Simulation summary

Formula, Space group, System, Method, Remark, Gallium-69 contact hyperfine constant [MHz], ⁶⁹Ga anisotropic hyperfine parameter b (A∥ = a + 2b) [MHz]
wurtzite GaN, P63mc, "Mn on Ga's site, charge +1, spin 3/2, about Cs symmetry, nucleus: Ga with 4 N at 1.93 to 1.95 Å, 3.23 Å from the atom with the most spin, mean of 2 alike", r2SCAN on HSE06 geometries, the isotropic part lacks core polarization; in a test radical the isotropic part was over 25% off the all-electron value, 23.7, 1.81